Cu6Hg3As4S12 [R3], As on Cu's site, site 9b at 0.03 0.6 0 by HSE06 (remark: further charges may be stable) → ε(+2/+1) − E$_{v}$ 0.16 eV, E$_{c}$ − ε(+2/+1) 1.09 eV, ε(+1/0) − E$_{v}$ 0.34 eV, donor ionization energy (+1/0) 0.91 eV
CsPbCo2Br8 [R-3] by r2SCAN → average spin moment per Co atom including induced moments 3.48 Bohr magnetons
Al$_{4}$Au$_{4}$Ba$_{3}$ [No. 217] by r2SCAN → main component V$_{zz}$ of the EFG tensor at Au -23.2 ×10²¹ V/m², Au quadrupolar asymmetry parameter η$_{Q}$ 0.00
BaSr2IrO6 [P21/c] by r2SCAN → main component V$_{zz}$ of the EFG tensor at Ir 4.23 ×10²¹ V/m², Ir quadrupolar asymmetry parameter η$_{Q}$ 0.87, magnitude of the Ir quadrupole coupling constant 83.4 MHz, highest Ir NQR frequency 46.6 MHz
amorphous SnO2, Ni on Sn's site, mean over sites, Fermi level at the valence band's top, against fcc Ni and grey Sn by r2SCAN (remark: the same calculation in HSE06 failed its lab check; a learned potential made the glass) → formation energy of the defect with charge -1 4.69 eV, formation energy of the defect with charge -2 5.94 eV
AuTa$_{4}$C$_{2}$P [No. 187] by r2SCAN → main component V$_{zz}$ of the EFG tensor at Au -39.9 ×10²¹ V/m², Au quadrupolar asymmetry parameter η$_{Q}$ 0.00, magnitude of the Au quadrupole coupling constant 528 MHz, highest Au NQR frequency 264 MHz, main component V$_{zz}$ of the EFG tensor at C 0.17 ×10²¹ V/m²
PaMgNa$_{2}$Se$_{4}$ [No. 10] by r2SCAN+rVV10 → nearest-neighbour Mg–Se distance 2.80 Å, nearest-neighbour Pa–Se distance 2.83 Å, nearest-neighbour Na–Se distance 2.97 Å
stillwellite-type LaSiBO$_{5}$ [No. 144] by GW (G0W0@r2SCAN) → calculated smallest direct gap 8.34 eV, calculated band-gap energy (incl. SOC) 8.28 eV, calculated direct band gap with SOC 8.28 eV
SbTe [No. 164] by HSE06 + spin-orbit coupling → σ$_{cc}$/τ at zero doping and T = 300 K 1.7 ×10¹⁸ per Ω m s, σ$_{cc}$/τ at zero doping and T = 600 K 1.9 ×10¹⁸ per Ω m s
Cu2ZnSiS4 [Pmn21], on the r2SCAN structure by G0W0@r2SCAN → calculated smallest direct gap 2.76 eV [experimental value: smallest direct gap 3.32 eV (wurtz-stannite, 300 K)]
Sr2PO3N [Pnma], N on O's site, site 8d at 0.23 0.53 0.33, in the growth that favours it most by r2SCAN with HSE06 band edges → formation energy (E$_{F}$ = E$_{g}$/2) 0.32 eV
IrPd$_{5}$Te$_{12}$ [No. 12], 193Ir Mössbauer spectrum by r2SCAN+rVV10 → quadrupole splitting ΔE$_{Q}$ of Ir 1.67 mm/s, main component V$_{zz}$ of the EFG tensor at Ir 10.9 ×10²¹ V/m², Ir quadrupolar asymmetry parameter η$_{Q}$ 0.03
Ba2HfTiO6 [P4mm], Al on Hf's site, in the growth that favours it most by r2SCAN with HSE06 band edges → E$_{f}$(q = 0, E$_{F}$ = E$_{VBM}$) 1.75 eV, E$_{f}$(q = -1, E$_{F}$ = E$_{VBM}$) 2.49 eV
FeNi9Cu2 [P4/mmm] by r2SCAN + spin-orbit coupling → magnetocrystalline anisotropy constant -0.24 MJ/m³, MCA energy -0.020 meV per magnetic atom
IrSrTeO$_{6}$ [No. 163] by r2SCAN → main component V$_{zz}$ of the EFG tensor at Ir -31.0 ×10²¹ V/m², Ir quadrupolar asymmetry parameter η$_{Q}$ 0.31
BaAs [No. 187] by r2SCAN+rVV10 shifted to the HSE06 gap → α$_{dir}$(589 nm) 6.6 per μm
Li5VO4 [P-1] by r2SCAN → velocity of the slowest spin waves 1.2 km s⁻¹
CuC$_{2}$NH$_{2}$Br [No. 2], positive charge carriers (holes) by HSE06 + spin-orbit coupling → largest ratio of power factor to scattering time at room temperature 15 ×10¹⁰ W/(m K² s), largest ratio of power factor to scattering time at 600 K 19 ×10¹⁰ W/(m K² s), largest ratio of power factor to scattering time at 900 K 21 ×10¹⁰ W/(m K² s)
Na$_{2}$K$_{2}$IO$_{6}$ [No. 12] by r2SCAN shifted to the HSE06 gap → index of refraction at 589 nm 1.37
iron trialuminide [No. 136] by HSE06 + spin-orbit coupling → intrinsic Seebeck coefficient along the a axis at room temperature 293 μV K⁻¹, intrinsic Seebeck coefficient along the a axis at 600 K 232 μV K⁻¹, intrinsic Seebeck coefficient along the a axis at 900 K 193 μV K⁻¹, Seebeck coefficient S$_{c}$ of the undoped material at room temperature 438 μV K⁻¹, Seebeck coefficient S$_{c}$ of the undoped material at 600 K 272 μV K⁻¹, Seebeck coefficient S$_{c}$ of the undoped material at 900 K 199 μV K⁻¹
Hg$_{2}$GeSiAs$_{4}$ [No. 82], positive charge carriers (holes) by HSE06 + spin-orbit coupling → thermoelectric power at 600 K and a carrier density of 1e+18 cm⁻³ 6 μV K⁻¹, thermoelectric power at 600 K and a carrier density of 1e+19 cm⁻³ 268 μV K⁻¹, thermoelectric power at 600 K and a carrier density of 1e+20 cm⁻³ 160 μV K⁻¹, thermoelectric power at 600 K and a carrier density of 1e+21 cm⁻³ 71 μV K⁻¹
NiNbTe$_{5}$ [No. 63] by r2SCAN + spin-orbit coupling (remark: The undoped crystal's own electrons and holes change the coefficient by 10 μV/K or more up to 10²¹ per cm³ at 300 K, up to 10²¹ at 600 K and up to 10²¹ at 900 K, and the second set's often at heavier doping and lower temperature too. Those values, of which some even have their sign reversed, hang on the overlap, and on giving electrons and holes the same relaxation time. r2SCAN can close a real gap. HSE06 gives these bands no gap) → intrinsic Seebeck coefficient along the a axis at 900 K 7 μV K⁻¹, b-axis Seebeck coefficient α$_{b}$ (undoped, T = 300 K) 16 μV K⁻¹
In$_{5}$Fe$_{2}$Hf$_{4}$ [No. 10] by r2SCAN + spin-orbit coupling → magnetocrystalline anisotropy constant 0.47 MJ/m³, MCA energy 0.32 meV per magnetic atom
Ta$_{2}$SrBa$_{3}$O$_{9}$ [No. 194], n-type carriers by HSE06 + spin-orbit coupling → largest ratio of power factor to scattering time at room temperature 16 ×10¹⁰ W/(m K² s), largest ratio of power factor to scattering time at 600 K 28 ×10¹⁰ W/(m K² s), largest ratio of power factor to scattering time at 900 K 35 ×10¹⁰ W/(m K² s)